DFT results

* bare β-Ga2O3(010), surface Ga atom (bonded to 3 O, and to Cl of the adsorbate; 0.1 Å above the adsorbate-free surface's top heavy atom; one of 2 alike) beside the adsorbed product of the step TiCl4 → TiCl3* + Cl*, coverage 0.73 per nm²: PBEsol ΔSCF on r2SCAN+rVV10 geometries (remark: its lab check passed, but had no case like this; the surface is metastable, as it has a lower form; its calibration, in a metal, may not carry over; the product may have lower forms) EB(Ga 2p3/2) (adsorbate-free surface E_vac = 0, calibrated to one experimental line) 1122.98 eV
* pristine GaAs (110) facet, surface Ga atom (bonded to 3 As, and to Cl of the adsorbate; 0.3 Å below the adsorbate-free surface's top heavy atom) beside the adsorbed product of the step TiCl4 → TiCl3* + Cl*, adsorption density 0.74 nm⁻²: r2SCAN ΔSCF on r2SCAN+rVV10 geometries (remark: its lab check passed, but had no case like this; its calibration, in a metal, may not carry over; the product may have lower forms) EB(Ga 2p3/2) (adsorbate-free surface E_vac = 0, calibrated to one experimental line) 1121.95 eV
* bare GaN(10-10), surface Ga atom (bonded to 3 N, and to N of the adsorbate; 0.1 Å below the adsorbate-free surface's top heavy atom; one of 2 alike) beside intact adsorbed N2H4, coverage 1.01 per nm²: HSE06 ΔSCF on r2SCAN+rVV10 geometries (remark: its lab check passed, but had no case like this; its calibration, in a metal, may not carry over) EB(Ga 2p3/2) (adsorbate-free surface E_vac = 0, calibrated to one experimental line) 1121.97 eV
* bare In0.5Ga0.5As(110), surface Ga atom (bonded to 3 As, and to C of the adsorbate; 0.2 Å below the adsorbate-free surface's top heavy atom) beside reacted GaMe3 (split into C2H6Ga (on As) and CH3 (on Ga)), coverage 0.69 per nm²: r2SCAN ΔSCF on r2SCAN+rVV10 geometries (remark: its lab check passed, but had no case like this; the alloy is an ordered stand-in; its calibration, in a metal, may not carry over; other products may be lower) EB(Ga 2p3/2) (adsorbate-free surface E_vac = 0, calibrated to one experimental line) 1121.37 eV